Calculated properties

Task: estimate the r2SCAN+rVV10 result for the band of the rock of CH3 bonded to Si (mixed with the antisymmetric Si-C stretch of CH3 bonded to Si; the 3rd highest in wavenumber of 3 such; 2 modes per cell) at the reacting site before the step O-SiMe3* + SiCl4 → O-SiCl3* + SiMe3Cl (earlier: SiMe3(NMe2) binds at O-H and loses NMe2 as HNMe2) on α-cristobalite SiO<sub>2</sub>(101) slab bearing 4.9 single silanols (≡Si-OH) per square nanometer of surface (1.6 nm² surface cell) (remark: less sure, as it couples to atoms that were held).
Answer: share of the named motion in the band 64 %